Simulation summary

formula; symmetry; case; method; result
Hf3RuCd2; P4/mmm; -; r²SCAN; minimum optical phonon frequency ω_min at the Γ point (imaginary modes negative) 58.78 cm-1
CaB2SiO6; R-3; -; r²SCAN; minimum optical phonon frequency ω_min at the Γ point (imaginary modes negative) 195.0 cm-1
B₂Cr₂In; Cmmm; +4.5% strain along the [010] axis, no transverse cell relaxation; GGA-PBEsol; minimum optical phonon frequency ω_min at the Γ point (imaginary modes negative) 91.91 cm-1
Ag2ZnSiSTe3; Cm; -; GGA-PBEsol; minimum optical phonon frequency ω_min at the Γ point (imaginary modes negative) 34.89 cm-1
AlInSi2S6; Cm; +2.4% uniaxial strain along [100]; r2SCAN+D3(BJ); minimum optical phonon frequency ω_min at the Γ point (imaginary modes negative) 68.65 cm-1
BeLiP; F-43m; -; GGA-PBEsol; "minimum optical phonon frequency ω_min at the Γ point (imaginary modes negative) 449.7 cm-1; average high-frequency dielectric constant 8.270; static refractive index n(0) averaged over directions 2.876; linear birefringence (e-ray index minus o-ray index) 0.000"
blue gold (AuIn₂); -; +0.8% strain applied along the [111] axis; PET-OMAD-S (machine-learned potential); minimum optical phonon frequency ω_min at the Γ point (imaginary modes negative) 114.8 cm-1
Mo₂SSe₂Te; Pm; -; SevenNet-l3i5+D3(BJ) (machine-learned potential); minimum optical phonon frequency ω_min at the Γ point (imaginary modes negative) 82.55 cm-1
BaIrGe2; R-3m; -; HSE06; minimum optical phonon frequency ω_min at the Γ point (imaginary modes negative) -58.08 cm-1
L10 IrTa; -; -; GGA-PBEsol; minimum optical phonon frequency ω_min at the Γ point (imaginary modes negative) 126.1 cm-1
CdPb₂S₂Se; Cm; ε_biax = +3% in the (001) plane, all other strains zero; GGA-PBEsol; minimum optical phonon frequency ω_min at the Γ point (imaginary modes negative) 34.77 cm-1
MoCo5; P-62m; -; GGA-PBEsol; minimum optical phonon frequency ω_min at the Γ point (imaginary modes negative) 177.2 cm-1
MgY2Co2; Immm; at 1.5 GPa; r²SCAN; minimum optical phonon frequency ω_min at the Γ point (imaginary modes negative) 123.6 cm-1
Ag₂BaGaGe; I4mm; -; MACE-MPA-0 (machine-learned potential); minimum optical phonon frequency ω_min at the Γ point (imaginary modes negative) 46.53 cm-1
CdSnPAs; I212121; +2% biaxial strain in the (100) plane; r²SCAN; minimum optical phonon frequency ω_min at the Γ point (imaginary modes negative) 53.49 cm-1
BGa3P3Sb; P3m1; -; PET-MAD-S 1.6 (machine-learned potential); minimum optical phonon frequency ω_min at the Γ point (imaginary modes negative) 47.95 cm-1
MoNi₄; R-3m; -; GGA-PBEsol; minimum optical phonon frequency ω_min at the Γ point (imaginary modes negative) 85.06 cm-1
NbNi; P4/mmm; -; LDA; minimum optical phonon frequency ω_min at the Γ point (imaginary modes negative) 189.1 cm-1
CuInS₃Sn; P2₁/m; -; HSE06; minimum optical phonon frequency ω_min at the Γ point (imaginary modes negative) 22.26 cm-1
BaISe; Immm; -; GGA-PBEsol; "minimum optical phonon frequency ω_min at the Γ point (imaginary modes negative) 37.08 cm-1; average high-frequency dielectric constant 4.363; orientation-averaged phonon thermal conductivity at room temperature 1.363 W/mK; κ_l,avg (300 K, no isotope scattering) 1.365 W/mK; static refractive index n(0) averaged over directions 2.089"
CsHgRbTe; F-43m; -; WC; "minimum optical phonon frequency ω_min at the Γ point (imaginary modes negative) 30.71 cm-1; energy at which optical absorption first reaches 10 per micrometre 1.997 eV; reflectance at 589 nm 39.52 %; refractive index at 589 nm 4.108; imaginary part of the refractive index at 589 nm 1.038; refractive index at 193 nm 1.423"
AuNi₄Zr; F-43m; -; r²SCAN; minimum optical phonon frequency ω_min at the Γ point (imaginary modes negative) 124.6 cm-1
CuNSr₆; C2/m; same cell size and shape as Sr₆AuN; PET-MAD-S 1.6 (machine-learned potential); minimum optical phonon frequency ω_min at the Γ point (imaginary modes negative) 56.49 cm-1
BrIIn₂S₂; Cm; -; HSE06+D3; minimum optical phonon frequency ω_min at the Γ point (imaginary modes negative) 27.94 cm-1
HfSiTi; Fmmm; -; PET-OMat-S (machine-learned potential); minimum optical phonon frequency ω_min at the Γ point (imaginary modes negative) 112.5 cm-1
Ag₃Pt; Pm-3m; external pressure of 4 GPa; r²SCAN; minimum optical phonon frequency ω_min at the Γ point (imaginary modes negative) 117.8 cm-1
LiPSr; P-6m2; -; GGA-PBEsol; "minimum optical phonon frequency ω_min at the Γ point (imaginary modes negative) 127.5 cm-1; orientation-averaged phonon thermal conductivity at room temperature 3.861 W/mK; lattice contribution to the thermal conductivity normal to the c axis at room temperature 3.710 W/mK; c-axis lattice thermal conductivity at room temperature 4.163 W/mK; κ_l,avg (300 K, no isotope scattering) 3.881 W/mK"
AlAs₄Ga₂In; Amm2; -; PET-OMAD-S (machine-learned potential); minimum optical phonon frequency ω_min at the Γ point (imaginary modes negative) 39.65 cm-1
MoSi2-type Au2Al; I4/mmm; -; PBEsol+SOC; minimum optical phonon frequency ω_min at the Γ point (imaginary modes negative) 92.91 cm-1
NbCo2Cu; Fm-3m; +1.5% biaxial strain in the (001) plane; PET-OMAD-S (machine-learned potential); minimum optical phonon frequency ω_min at the Γ point (imaginary modes negative) 190.4 cm-1
LaAlF6; R-3; -; AM05; minimum optical phonon frequency ω_min at the Γ point (imaginary modes negative) 39.81 cm-1
WFe; Cmmm; -; GGA-PBEsol; minimum optical phonon frequency ω_min at the Γ point (imaginary modes negative) 74.37 cm-1